First-principles data

chalcopyrite CdGeP2 [I-42d], +2.4% biaxial strain in the (110) plane; LDA; median optical transition energy 3.193 eV
MgPbSn4Se6 [No. 12]; r²SCAN; median optical transition energy 2.486 eV
distrontium stannate [No. 138], +1% uniaxial strain along [001]; BEEF-vdW; median optical transition energy 8.116 eV; energy relative to the unstrained structure 0.607 meV/atom; uniaxial normal stress (compression negative) 1.296 GPa
SiH4 [C2/c]; rev-vdW-DF2; median optical transition energy 8.340 eV
TiHfSr2O6 [No. 123], at 5 GPa; r²SCAN; median optical transition energy 8.051 eV
germanous oxide [No. 129]; rev-vdW-DF2; median optical transition energy 4.835 eV
CaTiS3 [Pm-3m]; TASK (remark: doubtful: so small a gap may close between the k-points); median optical transition energy 2.452 eV
vanadium(V) oxide arsenate [No. 129], on the lattice of VPO5; TASK; median optical transition energy 7.554 eV